Simulation summary

1. BaCa₂In₂Mg₂ in R3̄m, Sn dopant on an In site (Sn(In)), sublattice concentration 1/8: MS0 density of states within about 0.4 eV of the Fermi energy 0.505 states/eV per atom
2. Ge₂NbSc₂Ta in P4̄m2: vdW-DF-C09 (remark: doubtful: it includes the strain energy of another functional's geometry) ΔH_f -0.66 eV per atom
3. Ag₃Mg₃Sn in P6₃/m, neutral Mg monovacancy (V(Mg)), cell size N_atoms = 28: DFT-r2SCAN density of states within about 0.4 eV of the Fermi energy 0.276 states/eV per atom
4. La5Rh2Bi in Fmmm, neutral Rh-on-Bi antisite, 32-atom cell, from the pure elements: DFT-r2SCAN ΔE_f 1.51 eV
5. Ge₃Pd₄Pt₂ in Amm2: DFT-PBEsol cell volume per atom 14.9 Å^3/atom
6. HfMoNiTi, film with its surfaces parallel to the (110) planes, about 9 Å thick, with cobalt in place of the outermost nickel: DFT-r2SCAN (remark: doubtful) density of states within about 0.2 eV of the Fermi energy 0.744 states/eV per atom, spin polarisation near the Fermi level -12.11 %, maximum site-projected spin moment 1.327 μ_B
7. (100) Ba₄LaO₅ surface in I4, 12.8 Å thick: HSEsol (remark: doubtful: it includes the strain energy of another functional's geometry) E_surf 0.58 J/m2
8. (010) SeTe₄Zn₅ surface in Cm, 4.2 Å thick: BEEF-vdW EA 3.35 eV
9. I₆Li₂Pd, Mg dopant on a Li site (Mg(Li)) in a sheet, sublattice concentration 1/8: r²SCAN+rVV10 total spin magnetic moment of the cell 1 μ_B, maximum site-projected spin moment 0.136 μ_B
10. Ag₂Br₆Tc in R3̄, 2D form, 1L: DFT-HSE06 (remark: doubtful: the cells may be in different spin or electronic states, so their differences needn't come from the stated change) WF 6.51 eV
11. Cd5B3O9Cl in Cm, neutral O vacancy (site 3 of 5), 36-atom cell: DFT-HSE06 mean radial displacement of the defect's first coordination shell (positive outward) 0.064 Å, maximum host-atom displacement Δr_max 0.876 Å
12. FeAl5 in Pmma, (001) surface, 20.8 Å film: r²SCAN+rVV10 WF 4.41 eV
13. (001) O₆Ta₂W surface in P4₂/mnm, 12.7 Å thick: DFT-PBEsol computed VBM–CBM gap 0.00 eV
14. (112̄0) AuGaHf₄N₂ surface in P6̄m2, 6.4 Å thick: DFT-HSE06 density of states within about 0.2 eV of the Fermi energy 0.451 states/eV per atom
15. Th2S2SeH2 in R-3m: PET-OMat-S+D3(BJ) (machine-learned potential) ΔH_f -1.53 eV per atom
16. Al₄GaInSb₆ in P1, Si dopant on an Al site (Si(Al)) (site 3 of 4), sublattice concentration 1/8: DFT-r2SCAN cell parameter a 4.414 Å, unit-cell edge length b 7.655 Å, lattice parameter c 11.63 Å, avg. dopant–NN distance (4 neighbors) 2.665 Å, change in average atomic volume 0.198 %